crystal; system; method; remark; energy relative to the polar Pca21 film [meV per formula unit]
antipolar orthorhombic (Pbca) Hf₀.₅Zr₀.₅O₂ doped with 6.25 cat.% Mg, charge-compensated by oxygen vacancies on 3.12% of the O sites; polar-phase (001) in-plane lattice, ε_∥ = +2%, this phase in its lowest-energy epitaxial orientation, single quasirandom Hf₁₅Zr₁₅Mg₂O₆₂ supercell; HSE06 on r²SCAN+rVV10 geometries; not checked against measurements; -11.8
monoclinic P21/c HfO₂ doped with 6.25% Sn on the cation sites; polar-phase (111) in-plane lattice, ε_∥ = -2%, this phase in its lowest-energy epitaxial orientation, single quasirandom Hf₃₀Sn₂O₆₄ supercell; HSE06 on r²SCAN+rVV10 geometries; "not checked against measurements; the monoclinic phase is strongly distorted"; -36.4
polar orthorhombic (Pca21) Hf₀.₅Zr₀.₅O₂ with Ba on 6.25% of the cation sites and compensating vacancies on 3.12% of the O sites; polar-phase (001) in-plane lattice, ε_∥ = 0%, this phase in its lowest-energy epitaxial orientation, single quasirandom Hf₁₅Zr₁₅Ba₂O₆₂ supercell; HSE06 on r²SCAN+rVV10 geometries; not checked against measurements; 0.0
polar orthorhombic (Pca21) HfO2 with Nd on 6.25% of the cation sites and compensating vacancies on 1.56% of the O sites; clamped to the polar phase's (111) plane at -2% biaxial strain, in its own lowest orientation, one quasi-random Hf30Nd2O63 cell; r²SCAN; not checked against measurements; -0.9
polar orthorhombic (Pca21) Hf0.5Zr0.5O2 with Ce on 12.5% of the cation sites; clamped to the polar phase's (111) plane at -2% biaxial strain, in its own lowest orientation, one quasi-random Hf14Zr14Ce4O64 cell; DFT-LDA; not checked against measurements; -0.3
antipolar orthorhombic (Pbca) HfO₂ doped with 6.25 cat.% Er, charge-compensated by oxygen vacancies on 1.56% of the O sites; polar-phase (001) in-plane lattice, ε_∥ = -2%, this phase in its lowest-energy epitaxial orientation, single quasirandom Hf₃₀Er₂O₆₃ supercell; r²SCAN+rVV10; not checked against measurements; -43.7
nonpolar orthorhombic Pbcn polymorph of HfO₂ at an Ti cation fraction of 6.25%; polar-phase (001) in-plane lattice, ε_∥ = +2%, this phase in its lowest-energy epitaxial orientation, single quasirandom Hf₃₀Ti₂O₆₄ supercell; DFT-LDA; not checked against measurements; 156.3
antipolar orthorhombic (Pbca) ZrO₂ doped with 12.5 cat.% Ti; polar-phase (111) in-plane lattice, ε_∥ = 0%, this phase in its lowest-energy epitaxial orientation, single quasirandom Zr₂₈Ti₄O₆₄ supercell; r²SCAN; not checked against measurements; 4.3